DFT results

Compound; Symmetry; Method; Enthalpy of formation [eV per atom]
SrAu2Zn3; No. 191; r2SCAN meta-GGA; -0.46